- Ge₅Sn₂Te₇ (R3̄m), ε_[0001] = -2%, uniaxial: PBEsol energy difference ΔE with respect to the unstrained lattice 2.270 meV atom⁻¹, axial stress under uniaxial loading (tensile positive) -1.281 GPa
- In3Ga4SbAs6 (R3m), +2% biaxial strain in the (0001) plane, other dimensions held: r2SCAN energy difference ΔE with respect to the unstrained lattice 9.015 meV atom⁻¹, ⟨σ_∥⟩ (tension positive) 2.723 GPa
- Tl₃AsSe₃ (thallium arsenic selenide) (R3m), ε_[11̄00] = +2.25%, uniaxial: TPSS energy difference ΔE with respect to the unstrained lattice 0.412 meV atom⁻¹, axial stress under uniaxial loading (tensile positive) 0.264 GPa
- D019 InTi₃ (P6₃/mmc), biaxially strained by +1% in the (0001) plane: PET-OMat-S (machine-learned potential) energy difference ΔE with respect to the unstrained lattice 1.997 meV atom⁻¹, ⟨σ_∥⟩ (tension positive) 1.722 GPa
- CoNbRu₃Ta₃ (Amm2), strained +3% in shear between [100] and [001]: r2SCAN energy difference ΔE with respect to the unstrained lattice 2.265 meV atom⁻¹, shear stress component 1.615 GPa
- CaMg5As4 (P-3m1), -1% biaxial strain in the (0001) plane: PET-MAD-S 1.6 (machine-learned potential) energy difference ΔE with respect to the unstrained lattice 1.933 meV atom⁻¹, ⟨σ_∥⟩ (tension positive) -1.418 GPa
- AsK₂PSi (Ima2), ε_[001] = -2.4%, uniaxial: PBEsol energy difference ΔE with respect to the unstrained lattice 1.721 meV atom⁻¹, axial stress under uniaxial loading (tensile positive) -0.830 GPa
- Ta₂W₃ (R3̄m), ε_[0001] = -3%, uniaxial: EAM (force field) energy difference ΔE with respect to the unstrained lattice 16.93 meV atom⁻¹, axial stress under uniaxial loading (tensile positive) -11.33 GPa
- antiperovskite Ba₃OSn, biaxially strained by +3.6% in the (110) plane: PBEsol energy difference ΔE with respect to the unstrained lattice 20.62 meV atom⁻¹, ⟨σ_∥⟩ (tension positive) 2.836 GPa
- Ba₂SnTe₃ (C2/c), biaxially strained by -1.5% in the (001) plane: r2SCAN energy difference ΔE with respect to the unstrained lattice 3.722 meV atom⁻¹, ⟨σ_∥⟩ (tension positive) -0.953 GPa
- Mg₂Pb₂SSe₃ (P4mm), biaxially strained by -1.5% in the (110) plane: SG4 energy difference ΔE with respect to the unstrained lattice 5.367 meV atom⁻¹, ⟨σ_∥⟩ (tension positive) -2.465 GPa
- AlAs₃Ga₃Sb (R3m), biaxially strained by +1.2% in the (0001) plane: r2SCAN energy difference ΔE with respect to the unstrained lattice 3.169 meV atom⁻¹, ⟨σ_∥⟩ (tension positive) 1.779 GPa
- Ga₃La₂Ni₄Zn (P4̄m2), ε_[110] = +2.4%, uniaxial: MACE-MPA-0 (machine-learned potential) energy difference ΔE with respect to the unstrained lattice 0.692 meV atom⁻¹, axial stress under uniaxial loading (tensile positive) 0.513 GPa
- Mg2RuCu (P4/mmm), +2% biaxial strain in the (110) plane: PET-OMat-S (machine-learned potential) energy difference ΔE with respect to the unstrained lattice 6.241 meV atom⁻¹, ⟨σ_∥⟩ (tension positive) 3.264 GPa
- BN (boron nitride) (Fmm2), strained +3% in shear between [100] and [010]: GFN1-xTB (tight binding) energy difference ΔE with respect to the unstrained lattice 0.018 meV atom⁻¹, shear stress component 0.019 GPa
- ZrPd5Ga (P4/mmm), -2% uniaxial strain along [001]: HISS (remark: doubtful) energy difference ΔE with respect to the unstrained lattice 3.154 meV atom⁻¹
- CdSe₄TeZn₄ (R3m), biaxially strained by +2% in the (0001) plane: BEEF-vdW energy difference ΔE with respect to the unstrained lattice 5.240 meV atom⁻¹, ⟨σ_∥⟩ (tension positive) 1.657 GPa
- Ru6CoNi3 (P4mm), -3.6% biaxial strain in the (001) plane: PET-OMat-S (machine-learned potential) energy difference ΔE with respect to the unstrained lattice 39.65 meV atom⁻¹, ⟨σ_∥⟩ (tension positive) -15.21 GPa
- ZnO (zinc(II) oxide) (P3m1), biaxially strained by +2.4% in the (0001) plane: PET-OMAD-S (machine-learned potential) energy difference ΔE with respect to the unstrained lattice 9.293 meV atom⁻¹, ⟨σ_∥⟩ (tension positive) 5.170 GPa
- OZr₃ (R3̄c), biaxially strained by +2% in the (112̄0) plane: SevenNet-0 (machine-learned potential) energy difference ΔE with respect to the unstrained lattice 5.593 meV atom⁻¹, ⟨σ_∥⟩ (tension positive) 2.385 GPa
- BiIn₂IrO₈ (Cmmm), biaxially strained by -1.6% in the (001) plane: SevenNet-l3i5 (machine-learned potential) energy difference ΔE with respect to the unstrained lattice 5.324 meV atom⁻¹, ⟨σ_∥⟩ (tension positive) -4.114 GPa
- Hf₆NO (P3̄), under biaxial strain of +2% in the (0001) plane, other dimensions fixed: r2SCAN (remark: doubtful) energy difference ΔE with respect to the unstrained lattice 15.64 meV atom⁻¹
- Al₅InP₆ (C222), biaxially strained by -1.5% in the (001) plane: PET-MAD-S 1.6+D3(BJ) (machine-learned potential) energy difference ΔE with respect to the unstrained lattice 3.455 meV atom⁻¹, ⟨σ_∥⟩ (tension positive) -1.825 GPa
- D019 Ir₃Mo, ε_[11̄00] = -1.5%, uniaxial: PET-OMAD-S (machine-learned potential) energy difference ΔE with respect to the unstrained lattice 5.163 meV atom⁻¹, axial stress under uniaxial loading (tensile positive) -7.732 GPa